Within DFT-r2SCAN, Li4Zn(CN2)C (P-6m2) is found to have a heat of formation of -0.33 eV per atom.
LaPt$_{3}$Al$_{2}$ (P6/mmm) was studied in DFT-r2SCAN, where its heat of formation equals -1.19 eV per atom.
Ba$_{3}$TaCuAs$_{4}$ (Pnma) was studied in DFT-HSE06, where its heat of formation equals -0.98 eV per atom.
AgBaTeF (P4/nmm) was studied in r2SCAN+rVV10, where its heat of formation equals -2.21 eV per atom.
Zn3Se2Br2 (P-4m2) was studied in r2SCAN+rVV10, where its heat of formation equals -0.90 eV per atom.
TiO(SeO$_{4}$) (Pnma) was studied in r2SCAN+rVV10, where its heat of formation equals -1.77 eV per atom.
Within DFT-HSE06, KPO$_{3}$ (potassium metaphosphate) (R3m) is found to have a heat of formation of -2.07 eV per atom. In experiments on KPO3 (monoclinic, P21/c), the formation enthalpy is -1246 kJ/mol.
Within r2SCAN+rVV10, Ge$_{2}$SiH (R$\bar{3}$m) is found to have a heat of formation of 0.04 eV per atom.
YBi$_{2}$O$_{4}$I (P4/mmm) was studied in DFT-r2SCAN, where its heat of formation equals -2.09 eV per atom.
Li11O4(PO4) (P2) was studied in DFT-r2SCAN, where its heat of formation equals -2.08 eV per atom.
Within DFT-r2SCAN, PdO$_{2}$ (palladium(IV) oxide) (Pa$\bar{3}$) is found to have a heat of formation of -0.38 eV per atom.
AgAlTe2 (P-4m2) was studied in r2SCAN+rVV10, where its heat of formation equals -0.37 eV per atom.